First-principles data

crystal  symmetry  system  method  formation energy with Fermi level at valence band top (charge +1) [eV]  formation energy with Fermi level at valence band top (charge 0) [eV]  formation energy with Fermi level at valence band top (charge -1) [eV]
SrS₃  P4̄2₁m  N dopant on a S site (N_S), site 4e at 0.18 0.68 0.47, in the growth that favours it most  r²SCAN with HSE06 band edges  2.35  3.05  4.68